Calculated properties

With DFT (PBEsol), we obtain for In2 Ni1 in Fm-3m, cubic (+1% (001) biaxial strain) a calculated band-gap energy of 0.00 eV.